Calculated properties

When InPt2Si2 in C2/m is calculated with r2SCAN, the In-site bond length averaged over the 18 nearest neighbours is 3.268 Å.